Simulation summary

Compound & Space group & Case & Functional & Remark & Result & observed \\
\hline
BeCN2 & P2_1/c, No. 14 & - & r²SCAN & - & compression modulus 192 GPa & - \\
V9InSn2 & Cmcm, No. 63 & - & GGA-PBEsol & - & mass density 7.53 g/cm^3; energy above the lowest-energy combination of other phases 32 meV/atom; total density of states (TDOS) at E_F 1.05 per eV per atom & - \\
NaAl(CO3)2 & R-3, No. 148 & compare: mixture & RPBE against the same mixture relaxed again & - & ΔE_RPBE vs. competing-phase mixture 8 meV/atom & - \\
Co5Cu3Be6 & P4/mmm, No. 123 & - & GGA-PBEsol & - & ΔH_f -0.21 eV per atom & - \\
Pd2PtCuHg2 & P4mm, No. 99 & - & r²SCAN & - & magnetization M 0.00 μB per atom & - \\
BiSc2Se5 & C2/m, No. 12 & - & r²SCAN+rVV10 & - & calculated bandgap energy 1.40 eV & - \\
A15 Nb3Al & Pm-3n & (221) surface & r²SCAN & - & E_surf 2.22 J m⁻² & - \\
ZrB3 & P-3m1, No. 164 & - & r²SCAN & - & V/N 9.6 Å^3/atom & - \\
NiPd5In2 & I4mm, No. 107 & - & r²SCAN & - & ΔH_f -0.42 eV per atom & - \\
FeMoCl6 & P-31m, No. 162 & (21-30)-oriented surface & r²SCAN+U+rVV10 & - & E_surf 0.12 J m⁻² & - \\
TiRuO4 & P21/c & - & r²SCAN+U & - & mass density 5.59 g/cm^3; energy above the lowest-energy combination of other phases 40 meV/atom & - \\
TeSO & P-62m, No. 189 & - & r²SCAN+rVV10 & - & ΔH_f -0.30 eV per atom & - \\
Ta3Co5B2 & P4/mbm, No. 127 & - & r²SCAN & - & ΔH_f -0.37 eV per atom & - \\
MgTcO3 & R3c, No. 161 & (11-20)-oriented surface & r²SCAN & - & ionization energy 4.99 eV & - \\
Mn5Fe3C4 & Amm2 & (010) surface & r²SCAN & - & E_surf 2.32 J m⁻² & - \\
MnFe6In5O18 & Pnnm, No. 58 & - & r²SCAN+U+rVV10 & - & compression modulus 190 GPa & - \\
GeSb4Te4 & P-3m1, No. 164 & - & r²SCAN+D4 & - & compression modulus 31 GPa & - \\
NbVMn6 & Pm, No. 6 & - & r²SCAN & - & V/N 14.6 Å^3/atom & - \\
Lu2NiO4 & Cmc2_1, No. 36 & - & r²SCAN+U & the magnetic order is undecided & highest magnetic moment on any atom 1.69 Bohr magnetons; magnetization 0.29 T; magnetic energy difference ΔE = E_other − E_FM (lowest-energy other order) 0.0 meV per magnetic atom & - \\
Lu2MoO5 & P4_2/m, No. 84 & - & r²SCAN & - & V/N 12.7 Å^3/atom & - \\
ZnFeIn2Ga2O7N & Cm, No. 8 & - & r²SCAN+U & - & V/N 11.6 Å^3/atom & - \\
VZnC & P3m1 & - & r²SCAN & - & magnetization M 0.00 μB per atom & - \\
Zr2CuSi & Pnma, No. 62 & - & r²SCAN & - & mass density 6.47 g/cm^3; energy above the lowest-energy combination of other phases 64 meV/atom; cohesive energy 5.58 eV per atom; total density of states (TDOS) at E_F 0.73 per eV per atom & - \\
reidite (zirconium(IV) silicate) & - & - & r²SCAN & - & compression modulus 246 GPa & ZrSiO4 (zircon, I41/amd): bulk modulus 227.9 GPa (single crystal, 298 K, adiabatic, nonmetamict) \\